| Crystal | Symmetry | Method | Bulk modulus B_0 [GPa] | measured |
|---|---|---|---|---|
| intermetallic Nb6MnAl | Pm-3, no. 200 | HSE06 | 193 | - |
| orthorhombic KCN | Pmmn, no. 59 | vdW-DF3-opt1 | 20 | KCN (cubic, Fm-3m): bulk modulus 14.3 GPa (single crystal, 298 K, derived from single-crystal elastic constants) |